Calculated properties

- BeTe (beryllium telluride) (F-43m): PBEsol+D3(BJ) mean atomic volume 21.3 Å3/atom
- Nb3ZrC2N2 (P3m1), fixed TaNb3C2N2 cell: BEEF-vdW density of states within about 0.2 eV of the Fermi energy 0.618 states/eV per atom
- α-SnS (Pnma), -2.25% uniaxial strain along [010], other dimensions held: HSE06 (remark: without LO-TO splitting) ω_max(Γ) 297 cm^-1
- K2GeCl6 (I4/m), +3% shear strain between [100] and [001]: N12 mean clamped-ion dielectric constant 2.847, n∞ (orientational average) 1.687
- Zn2IBr3 (P-4m2): r2SCAN+D3(BJ) (remark: doubtful: it includes the strain energy of another functional's geometry) formation energy -0.49 eV/atom
- Sr2BaTe3 (P-3m1): PET-OMAD-S (machine-learned potential) mean atomic volume 37.9 Å3/atom
- GaIn3Sc4Sr4 (I4mm), +2% uniaxial deformation along [110], cell otherwise fixed: PBEsol min. optical phonon freq. at Γ (imag. as negative) 56.58 cm^-1
- TaHfYO6 (P4_2nm): r2SCAN+D3(BJ)-ATM static k value 28.6
- tetragonal calcium tungstate, under +2.25% shear between [110] and [001]: optB86b-vdW calculated energy band gap 4.27 eV
- Sn5S4Se (R-3m): PET-OMAD-S (machine-learned potential) C44 46.84 GPa, polycrystalline Poisson's ratio ν (Hill average) 0.317, longitudinal sound speed in the polycrystalline material 4.096 km/s, vt (polycrystal) 2.119 km/s, Debye temperature from elastic constants 244.4 K
- Al2PtIr (Fm-3m): HISS min. optical phonon freq. at Γ (imag. as negative) 102.3 cm^-1
- Hf2Se3Te (P3m1), -1.5% uniaxial strain parallel to [1-100]: LDA calculated energy band gap 0.00 eV
- Zn4Cd2S3Se3 (P3m1): r2SCAN+SOC mean atomic volume 23.0 Å3/atom
- Ir2CaBaGe6 (Amm2): PBEsol formation energy -0.56 eV/atom
- Co2Mo (Immm), +1% isotropic strain within the (001) plane: r²SCAN total magnetic moment per atom 0.82 μ_B/atom
- Rh5CoMoGe (Pmmm): PET-OMat-S (machine-learned potential) VRH shear modulus G 108.7 GPa, isotropic Young's modulus in the Voigt–Reuss–Hill (VRH) scheme 279.6 GPa, polycrystalline Poisson's ratio ν (Hill average) 0.287, longitudinal sound speed in the polycrystalline material 5.706 km/s, vt (polycrystal) 3.121 km/s, Debye temperature from elastic constants 431.9 K